- La<sub>3</sub>PdAg<sub>2</sub>In<sub>3</sub> (P-62m): r²SCAN reflectivity at 450 nm 50 %, reflectivity at 550 nm 56 %, reflectivity at 633 nm 55 %, reflectivity at 650 nm 55 %
- GeTeSe (Immm): r²SCAN+rVV10 reflectivity at 450 nm 32 %, reflectivity at 550 nm 33 %, reflectivity at 633 nm 30 %, reflectivity at 650 nm 29 %
- Ag<sub>6</sub>ZnGa<sub>5</sub> (C2/m): r²SCAN reflectivity at 450 nm 80 %, reflectivity at 550 nm 81 %, reflectivity at 633 nm 80 %, reflectivity at 650 nm 80 %
- Ba<sub>2</sub>Au<sub>3</sub>Ga<sub>4</sub>Sb (P-4m2): r²SCAN reflectivity at 450 nm 54 %, reflectivity at 550 nm 57 %, reflectivity at 633 nm 55 %, reflectivity at 650 nm 55 %
- NdTe<sub>3</sub> (Cmcm): r²SCAN+rVV10 reflectivity at 450 nm 32 %, reflectivity at 550 nm 39 %, reflectivity at 633 nm 63 %, reflectivity at 650 nm 64 %
- SrTiAsF (P4/nmm): r²SCAN reflectivity at 450 nm 29 %, reflectivity at 550 nm 30 %, reflectivity at 633 nm 32 %, reflectivity at 650 nm 30 %
- Ba<sub>2</sub>PdCuAl<sub>4</sub> (Amm2): r²SCAN reflectivity at 450 nm 43 %, reflectivity at 550 nm 43 %, reflectivity at 633 nm 45 %, reflectivity at 650 nm 47 %
- RuRh<sub>4</sub>Pd (P4/mmm): r²SCAN reflectivity at 450 nm 77 %, reflectivity at 550 nm 79 %, reflectivity at 633 nm 81 %, reflectivity at 650 nm 82 %
- VWRh<sub>6</sub> (P-6m2): r²SCAN reflectivity at 450 nm 71 %, reflectivity at 550 nm 70 %, reflectivity at 633 nm 67 %, reflectivity at 650 nm 66 %
- CaZn<sub>2</sub>Ga<sub>2</sub> (I4/mmm): r²SCAN reflectivity at 450 nm 52 %, reflectivity at 550 nm 61 %, reflectivity at 633 nm 62 %, reflectivity at 650 nm 62 %
- ScAg<sub>7</sub>Zn<sub>5</sub> (Imm2): r²SCAN reflectivity at 450 nm 57 %, reflectivity at 550 nm 69 %, reflectivity at 633 nm 75 %, reflectivity at 650 nm 76 %
- Ca2Zn17 (R-3m): r²SCAN reflectivity at 450 nm 71 %, reflectivity at 550 nm 69 %, reflectivity at 633 nm 65 %, reflectivity at 650 nm 65 %
- RhIr<sub>2</sub>Te<sub>6</sub> (C2/m): r²SCAN reflectivity at 450 nm 54 %, reflectivity at 550 nm 50 %, reflectivity at 633 nm 48 %, reflectivity at 650 nm 48 %
- Nb4SnC2Te (P-6m2): r²SCAN reflectivity at 450 nm 49 %, reflectivity at 550 nm 52 %, reflectivity at 633 nm 60 %, reflectivity at 650 nm 60 %
- Sr<sub>3</sub>Pt<sub>4</sub>Ga<sub>2</sub> (C2/m): r²SCAN reflectivity at 450 nm 49 %, reflectivity at 550 nm 49 %, reflectivity at 633 nm 50 %, reflectivity at 650 nm 49 %
- Y<sub>4</sub>PNSe<sub>2</sub> (P2/m): r²SCAN reflectivity at 450 nm 25 %, reflectivity at 550 nm 16 %, reflectivity at 633 nm 22 %, reflectivity at 650 nm 25 %
- La<sub>3</sub>Pd<sub>2</sub>Zn<sub>4</sub> (C2/m): r²SCAN reflectivity at 450 nm 44 %, reflectivity at 550 nm 60 %, reflectivity at 633 nm 72 %, reflectivity at 650 nm 74 %
- Ce<sub>3</sub>B<sub>2</sub>N<sub>4</sub> (Immm): r²SCAN reflectivity at 450 nm 34 %, reflectivity at 550 nm 38 %, reflectivity at 633 nm 33 %, reflectivity at 650 nm 32 %
- Ni<sub>2</sub>SiP (Pmmn): r²SCAN reflectivity at 450 nm 48 %, reflectivity at 550 nm 50 %, reflectivity at 633 nm 54 %, reflectivity at 650 nm 54 %
- Fe<sub>2</sub>Co<sub>4</sub>AlSi (R-3m): r²SCAN reflectivity at 450 nm 58 %, reflectivity at 550 nm 64 %, reflectivity at 633 nm 55 %, reflectivity at 650 nm 53 %
- BaAgAuSb2 (I-4m2): r²SCAN+rVV10 reflectivity at 450 nm 49 %, reflectivity at 550 nm 48 %, reflectivity at 633 nm 49 %, reflectivity at 650 nm 49 %
- Pd<sub>5</sub>AuSe<sub>8</sub> (F-43m): r²SCAN reflectivity at 450 nm 56 %, reflectivity at 550 nm 54 %, reflectivity at 633 nm 55 %, reflectivity at 650 nm 54 %
- Ba<sub>3</sub>Ag<sub>2</sub>In (Cmmm): r²SCAN reflectivity at 450 nm 50 %, reflectivity at 550 nm 37 %, reflectivity at 633 nm 41 %, reflectivity at 650 nm 43 %
- LuNiGa<sub>4</sub> (Cmcm): r²SCAN reflectivity at 450 nm 61 %, reflectivity at 550 nm 62 %, reflectivity at 633 nm 62 %, reflectivity at 650 nm 62 %